| Formula | Space group | Theory | Calculated E_gap [eV] |
|---|---|---|---|
| SrCuGe | P63/mmc | r2SCAN | 0.00 |
| GaNbO4 | C2/m | DD-r²SCANH with spin-orbit coupling | 6.10 |
| PbF4 | I41/amd | HSE06 | 3.53 |
| LuHfSbO6 | P2/c | r²SCANh | 4.36 |
| Nb4Pd5Sn5 | I-4 | r2SCAN | 0.74 |
| Ca5(BO3)3F | Cm | PBE | 4.26 |
| Ca2SiSe4 | Pnma | r²SCANh | 3.50 |
| NaNbMo2Se3 | P21/m | HSE06 | 0.00 |
| NaYSe2 | P2/m | r2SCAN | 1.75 |
| Cs3CuOTe | P21/m | r2SCAN | 1.82 |
| Ni7B3 | P63mc | PBE | 0.00 |
| VSiP | C2/m | r2SCAN | 0.00 |
| SrZn2 | P-62m | r2SCAN | 0.00 |
| KYSe2 | R-3m | GW (G0W0@r²SCAN) | 3.56 |
| BaSiH2 | Pnma | HSE06 | 0.46 |
| Ca3Al2Te2O12 | P1 | r2SCAN | 3.11 |